## Al4Cu3Ni5 in P3m1, cell parameters taken from Ni5Cu3In4
PBEsol results
calculated energy gap: 0.00 eV

## CoAl2Ru in Fm-3m, pressurized to 5 GPa
PBE results
calculated energy gap: 0.00 eV

## scheelite-type sodium pertechnetate in I4_1/a
B3LYP results
calculated energy gap: 4.58 eV

## CdHF in F-43m
PBEsol results
calculated energy gap: 1.98 eV

## Cu2Mg in Fd-3m, pressurized to 15 GPa
PBE results
calculated energy gap: 0.00 eV
experiment: Cu2Mg (Fd-3m) at ambient pressure: band gap 0 eV (metallic, no gap)

## MoSTe in R3m, pressurized to 1 GPa
PBE+D3(BJ) results
calculated energy gap: 0.30 eV

## HfSn2GeSi2N8 in Cm
PBEsol results
calculated energy gap: 1.09 eV

## Al2In4N5Sb in Cm
revTPSS results
calculated energy gap: 0.00 eV

## CdPbSeTe in R3m, pressurized to 4.5 GPa
r2SCAN results
calculated energy gap: 0.19 eV

## LuScMgO4 in Aem2, pressurized to 6 GPa
PBE0 results
calculated energy gap: 6.19 eV

## HfGeSi2O8 in I-4m2
PW91 results
calculated energy gap: 1.55 eV

## Ti2Ir3Pt3B2 in P4mm
PBE+rVV10L results
calculated energy gap: 0.00 eV